Calculated properties

According to WC, intermetallic Hf2NiIr (space group Fm-3m) has a density of states within about 0.2 eV of the Fermi level of 0.809 states/eV per atom.
According to r²SCAN, InCuC4N4 (space group P-43m) has a density of 2.127 g/cm³, a mean distance to the nearest neighbour of 1.332 Å, a lattice constant a of 6.042 Å and a mean distance from the In site to its 4 nearest neighbours of 2.150 Å.
At the r²SCAN level, BiYO2Se (space group Cmcm) shows a hole mass (harmonic mean over directions) of 0.632 m_e, a highest zone-centre vibration of the computed cell of 556.7 cm⁻¹ and an energy of mixing from Bi2O2Se and Y2O2Se in the I4/mmm structure of 9.706 meV/atom.
According to GGA-PBEsol, In3AuSb2Te2 (space group P-4m2) (fixed AgIn3Sb2Te2 cell) has a lowest optical phonon at the zone centre (negative if imaginary) of 21.39 cm⁻¹.
According to PBEsol+DMFT, AgMn2GaTe4 (silver manganese gallium telluride) (space group I-42m) (fixed AgMn2InTe4 cell) has a largest lasting moment of a d shell in the paramagnet of 4.835 μB and a largest instantaneous moment of a d shell of 4.852 μB.
At the PET-OMat-S (machine-learned potential) level, ordered Zr2Si0.5Sn0.5 (space group I422) shows a lowest optical phonon at the zone centre (negative if imaginary) of 100.6 cm⁻¹.
According to r2SCAN+rVV10, CaInVF6 (calcium indium vanadium fluoride) (space group P312) has a calculated band gap of 0.99 eV.
At the CHGNet 0.3.0 (machine-learned potential) level, Ag6AsPS8 (space group Pm) (under uniaxial strain of -2.4% in the [100] direction) shows a volume of 22.9 Å³/atom.